We ran r2SCAN+rVV10 on a full inhibitor layer of pentanenitrile (bound by BuCN → C5H8N* + ½ H2) on W(110) (clean surface) (lateral cell area 1.48 nm², 2.7 molecules per square nanometre) and found that its mean d(C-W) of the bonds to the surface is 2.33 angstrom, its mean d(N-W) of the bonds to the surface is 2.12 angstrom, its mean net Bader charge of the largest adsorbed fragment per molecule is -1.95 e and its Δμ per cell vs. the uninhibited surface (positive for positive end outward) is 1.28 e Å.